According to PBEsol, L10 PdPt (space group P4/mmm) has a phonon-limited in-plane resistivity ρ$_{ab}$ at 300 K of 7.740 μΩ cm, an e-ph resistivity at 300 K (I ∥ c) of 8.107 μΩ cm, an electron-phonon coupling strength λ of 0.398 and an electronic mean free path ℓ at 300 K of 7.057 nm.
According to r²SCAN, CaSiZn (space group P4/nmm) has a phonon-limited in-plane resistivity ρ$_{ab}$ at 300 K of 29.49 μΩ cm, an electron-phonon coupling strength λ of 0.188 and an electronic mean free path ℓ at 300 K of 14.42 nm.
According to r²SCAN, AgLaPtAu (space group R3m) has a phonon-limited in-plane resistivity ρ$_{ab}$ at 300 K of 15.94 μΩ cm, an e-ph resistivity at 300 K (I ∥ c) of 56.76 μΩ cm, an electron-phonon coupling strength λ of 0.343 and an electronic mean free path ℓ at 300 K of 9.426 nm.
At the PBEsol level, BaGaMg (space group P4/nmm) (in the unit cell of BaMgSi) shows a phonon-limited in-plane resistivity ρ$_{ab}$ at 300 K of 46.08 μΩ cm, an e-ph resistivity at 300 K (I ∥ c) of 284.2 μΩ cm, an electron-phonon coupling strength λ of 0.508 and an electronic mean free path ℓ at 300 K of 3.423 nm.
At the r²SCAN level, Hf$_2$InMo (space group P4/mmm) shows a phonon-limited in-plane resistivity ρ$_{ab}$ at 300 K of 28.14 μΩ cm, an e-ph resistivity at 300 K (I ∥ c) of 38.90 μΩ cm, an electron-phonon coupling strength λ of 0.491 and an electronic mean free path ℓ at 300 K of 6.461 nm.
At the PBEsol level, CuSiY (space group P$\bar{6}$m2) shows a phonon-limited in-plane resistivity ρ$_{ab}$ at 300 K of 37.56 μΩ cm, an e-ph resistivity at 300 K (I ∥ c) of 23.62 μΩ cm, an electron-phonon coupling strength λ of 0.559 and an electronic mean free path ℓ at 300 K of 5.605 nm.
According to r²SCAN, TaVN2 (space group P-6) (remark: doubtful) has a phonon-limited in-plane resistivity ρ$_{ab}$ at 300 K of 55.12 μΩ cm, an e-ph resistivity at 300 K (I ∥ c) of 90.25 μΩ cm, an electron-phonon coupling strength λ of 0.190 and an electronic mean free path ℓ at 300 K of 10.71 nm.
At the r²SCAN level, Al$_4$CuNi$_2$ (space group I4/mmm) shows a phonon-limited in-plane resistivity ρ$_{ab}$ at 300 K of 7.426 μΩ cm, an e-ph resistivity at 300 K (I ∥ c) of 7.919 μΩ cm, an electron-phonon coupling strength λ of 0.282 and an electronic mean free path ℓ at 300 K of 14.55 nm.
According to r²SCAN, SSbSc$_2$ (space group R3m) has a phonon-limited in-plane resistivity ρ$_{ab}$ at 300 K of 73.56 μΩ cm, an e-ph resistivity at 300 K (I ∥ c) of 177.8 μΩ cm, an electron-phonon coupling strength λ of 0.644 and an electronic mean free path ℓ at 300 K of 2.506 nm.
At the r²SCAN level, VW3CN3 (space group P-6m2) shows a phonon-limited in-plane resistivity ρ$_{ab}$ at 300 K of 19.24 μΩ cm, an e-ph resistivity at 300 K (I ∥ c) of 14.73 μΩ cm, an electron-phonon coupling strength λ of 0.489 and an electronic mean free path ℓ at 300 K of 6.389 nm.
According to r²SCAN, Sc3Pd2Ru (space group P4/mmm) has a phonon-limited in-plane resistivity ρ$_{ab}$ at 300 K of 11.95 μΩ cm, an e-ph resistivity at 300 K (I ∥ c) of 7.023 μΩ cm, an electron-phonon coupling strength λ of 0.207 and an electronic mean free path ℓ at 300 K of 12.78 nm.
At the r²SCAN level, Al$_3$Nb$_2$ (space group P4/m) shows a phonon-limited in-plane resistivity ρ$_{ab}$ at 300 K of 30.22 μΩ cm, an e-ph resistivity at 300 K (I ∥ c) of 24.35 μΩ cm, an electron-phonon coupling strength λ of 0.440 and an electronic mean free path ℓ at 300 K of 5.534 nm.
At the r²SCAN level, GeIrNi (space group P4/nmm) shows a phonon-limited in-plane resistivity ρ$_{ab}$ at 300 K of 75.30 μΩ cm, an e-ph resistivity at 300 K (I ∥ c) of 57.75 μΩ cm, an electron-phonon coupling strength λ of 0.742 and an electronic mean free path ℓ at 300 K of 1.707 nm.
According to PBEsol, ordered AgZn$_{0.5}$Cd$_{0.5}$ (space group I$\bar{4}$m2) (in the unit cell of Ag$_2$ZnIn) has a phonon-limited in-plane resistivity ρ$_{ab}$ at 300 K of 5.955 μΩ cm, an e-ph resistivity at 300 K (I ∥ c) of 7.622 μΩ cm, an electron-phonon coupling strength λ of 0.431 and an electronic mean free path ℓ at 300 K of 14.40 nm.
At the r²SCAN level, IrRh$_2$ (space group P$\bar{3}$m1) shows a phonon-limited in-plane resistivity ρ$_{ab}$ at 300 K of 5.175 μΩ cm, an e-ph resistivity at 300 K (I ∥ c) of 5.777 μΩ cm, an electron-phonon coupling strength λ of 0.405 and an electronic mean free path ℓ at 300 K of 7.831 nm.
At the r²SCAN level, Sc3ZnAl2 (space group P4/mmm) (remark: doubtful) shows a phonon-limited in-plane resistivity ρ$_{ab}$ at 300 K of 18.97 μΩ cm, an e-ph resistivity at 300 K (I ∥ c) of 29.51 μΩ cm, an electron-phonon coupling strength λ of 0.200 and an electronic mean free path ℓ at 300 K of 9.318 nm.